With r2SCAN+rVV10, we obtain for WCl5 adsorbed on bare rutile TiO2(110) (coverage 0.87 per nm², intact) (remark: the gap nearly closes, so it's sensitive to the cell and method; at best metastable, as a reacted form is lower in r2SCAN+rVV10) a deformation energy of the substrate of 1.72 eV, a distortion energy of the adsorbate, E_dist,ads of 1.06 eV, an interaction energy (E_int) of the distorted fragments, adsorbate and surface of -4.09 eV, a nonlocal vdW term of the adsorption energy of -0.58 eV, a ΔZPVE upon adsorption of 0.03 eV and a highest-frequency harmonic mode of the adsorbate of 381 1/cm. With LAK ΔSCF on r2SCAN geometries, we obtain for a Ga atom (neighbours O at 1.86, 1.88, 1.95, 1.97 and 2.12 Å; nearest metal In at 2.97 Å; 2.2 Å from the defect) at an O vacancy (charge +2; the missing O was bonded to 1 In and 2 Ga; nearest metals Ga at 2.1 Å, Ga at 2.2 Å, In at 2.8 Å, In at 3.4 Å and In at 3.5 Å) in amorphous indium gallium zinc oxide with an atomic ratio of In:Ga:Zn = 3:1:1 (remark: not checked against measurements; a learned potential made the glass; without the cell's charged background, about 0.2 eV higher per unit of positive charge) a core-electron binding energy shift ΔCEBE of Ga 2p from the Ga mean in the defect-free film of 0.14 eV. Calculations on S trapped at a vacancy of Ni in Ni3Si in Pm-3m (S next to 11 Ni and 1 Si, one Si atom moved from its own site to a site of Ni) with PBEsol on rescaled r2SCAN geometries (remark: not checked against measurements; the small cell strains the interstitial, raising its energy) yield an Eb of interstitial S to the vacancy (no ZPE, Eb > 0 for attraction) of 3.64 eV and a vacancy trap binding energy for the sulfur interstitial (attraction positive, r2SCAN ZPVE included) of 3.67 eV. Calculations on the bismuth–vacancy pair (E center) (V_{Si}–Bi_{Si}) in silicon (charge 0, spin 1/2, about Cs symmetry, nucleus: Bi with 3 Si at 2.71 Å, part of the defect, 3.35 Å from the atom with the most spin) with DD-PBE0 on HSE06 geometries (remark: the ground state is unsure; may be spin-contaminated; the isotropic part lacks core polarization) yield an isotropic hyperfine constant a_iso of bismuth-209 of 1224 MHz and an anisotropic ²⁰⁹Bi hyperfine constant b (A∥ = a + 2b) of 36.7 MHz. Calculations on an In atom (neighbours O at 2.11, 2.15, 2.21 and 2.32 Å; H at 1.80 Å; nearest metal Zn at 3.01 Å; 1.8 Å from the defect) at an O vacancy holding two H (charge 0; as two H on metals; the missing O was bonded to 1 In and 3 Zn; nearest metals Zn at 1.9 Å, Zn at 2.0 Å, In at 2.1 Å, Zn at 2.7 Å and Zn at 2.9 Å) in amorphous In-Zn oxide (In:Zn = 1:2) with r2SCAN ΔSCF (remark: not checked against measurements; a learned potential made the glass) yield a core-electron binding energy shift ΔCEBE of In 3d from the In mean in the defect-free film of 0.20 eV. With ωB97X-D3(BJ), we obtain for the transition state of the gas-phase protolysis Co(EtCp)2 + N2H4 → Co(NH2NH)(EtCp) + EtCpH (doublet path; EtCpH: 1-ethylcyclopentadiene) a magnitude of the imaginary vibrational frequency of 551 1/cm, a Hirshfeld fragment charge (first reactant) of 0.07 e and an α minus β electron population on the first reactant's atoms of 1.03. Calculations on vacancy-assisted chromium migration in hexagonal zirconium diboride in P6/mmm (on Zr's site, paired with a vacancy of Zr) with r2SCAN meta-GGA (remark: not checked against measurements; may not be converged with the cell's size) yield a solute–vacancy binding enthalpy at 0 K (positive when the pair is bound) of 0.16 eV. With r2SCAN meta-GGA, we obtain for an O atom (bonded to 1 In and 2 Ga; 3.58 Å from the defect) at an O vacancy holding two H (charge 0; as two H on metals; the missing O was bonded to 3 Ga; nearest metals Ga at 1.9 Å, Ga at 2.3 Å, Ga at 2.7 Å, Ga at 3.0 Å and Ga at 3.3 Å) in In-Ga-O in the amorphous phase (In:Ga at. ratio 1:2) (remark: such values missed their lab check; a learned potential made the glass; includes a lasting rearrangement of the glass) a NQCC C_Q for ¹⁷O of 5.19 MHz and an electric-field-gradient (EFG) asymmetry η of 0.33. Calculations on ruthenium interfacial diffusion at the coincidence-lattice interface of Rh(111) against Si3N4(0001) in its β phase (matched at 25:3 surface cells, rotated by 30°, Si3N4 strained by 2% and 2%) with r2SCAN meta-GGA (remark: this method missed its lab check; an idealized interface; not relaxed in its magnetic state) yield an activation energy difference relative to bulk diffusion, along the easiest direction of -0.77 eV and a difference between grain-boundary and bulk activation energies plus segregation energy (lowest-barrier direction) of -0.84 eV. With r2SCAN+rVV10//rev-vdW-DF2, we obtain for Al(C2H5)3 adsorbed on Al-terminated γ-TiAl(110) precovered with 17.5 Al per nm² (1.37 nm² cell) (remark: the same calculation in rev-vdW-DF2 missed its lab check on clean surfaces; an adsorbed state may be short-lived; it may split as it lands; the slab's lower magnetic state isn't used) a weakening of adsorption relative to the clean surface (positive if weaker) of 0.14 eV. Calculations on dissociation of adsorbed SiH3Cl into SiH3* and Cl* on Si-terminated WSi2(112) (tetragonal phase) bearing 9.6 CO per nm² (1.24 nm² cell) with harmonic transition-state theory on rev-vdW-DF2 (remark: this method missed its lab check on clean surfaces' barriers; the layer has a lower arrangement that the search missed; the surface itself rearranges; counts from the reactant's rearranged layer; the top may be too high, as its layer is in a higher form than the reactant's; the search may have missed a lower arrangement of the layer; may include a further rebuilding of the surface; the layer is metastable) yield a log10 of the reactive sticking coefficient at 300 °C, neglecting site blocking by the layer of -13.4. Calculations on an O atom (bonded to Mo; accepting an H bond from N; one of 2 alike) of intact adsorbed MoO2Cl2 on HfO2(001) (monoclinic, aminated, 3.8 bridging NH2 + 3.8 bridging OH per nm²) (coverage 0.95 per nm²) with r2SCAN ΔSCF on r2SCAN+rVV10 geometries (remark: not checked against measurements; the surface is metastable, as it has a lower form) yield an O 1s core-level shift (CLS) from the line of O bound to Mo in gas-phase MoO2Cl2 of -3.08 eV, an initial-state contribution to the O 1s core-level shift relative to O bonded to Mo in gas-phase MoO2Cl2 of -1.58 eV and a screening contribution to the O 1s binding energy shift with respect to O bound to Mo in gaseous MoO2Cl2 of -1.50 eV.